First-principles data

With hybrid DFT (HSE06), we obtain for orthorhombic HfVZrCrN4 (Pmm2) a Poisson's ratio (Voigt–Reuss–Hill average) of 0.208, an isotropic aggregate VP of 7.469 km s⁻¹, a polycrystalline transverse sound velocity of 4.533 km s⁻¹ and a θD^el of 678.8 K.

With HISS, we obtain for P_Se in tetragonal CsNa2SbSe4 (I-42m) (on 1 of 16 sublattice sites) a calculated widest DOS gap near the Fermi level EF of 1.993 eV, a calculated energy gap between occupied and unoccupied states of 1.993 eV, a net spin magnetic moment per cell of 1 Bohr magnetons and a largest local spin magnetic moment μ_spin of 0.518 Bohr magnetons.

Calculations on a (110)-oriented tetragonal Mg2ZnN2 surface (I4/mmm) (6.6-Å-thick slab) with rev-vdW-DF2 yield a VBM depth below vacuum of 4.60 eV.

With rSCAN, we obtain for a neutral Ge vacancy in SnGeSi (I-4m2) (30-atom cell) a calculated energy gap between occupied and unoccupied states of 0.000 eV.

Calculations on a (101)-oriented tetragonal Ti2VGe2 surface (P4/mbm) (10.8-Å-thick slab) with vdW-DF2 yield a D(E) averaged from about 0.2 eV below to about 0.2 eV above EF of 0.787 states/eV per atom.

With N12, we obtain for S substituting for B in YRh4B4 (P42/nmc) (1 in 16) a D(E) averaged from about 0.4 eV below to about 0.4 eV above EF of 0.394 states/eV per atom.

With DFT (r2SCAN), we obtain for a (110)-oriented tetragonal Ti3Fe2Pd surface (P4/mmm) (8.1-Å-thick slab) a surface energy per unit area of 2.32 J m-2.

Calculations on Ag_Ca in tetragonal Cs2Ca2PAs (P4mm) (on 1 of 8 sublattice sites) with hybrid DFT (HSE06) yield a calculated widest DOS gap near the Fermi level EF of 1.304 eV, a calculated energy gap between occupied and unoccupied states of 0.371 eV, a net spin magnetic moment per cell of 1 Bohr magnetons and a largest local spin magnetic moment μ_spin of 0.142 Bohr magnetons.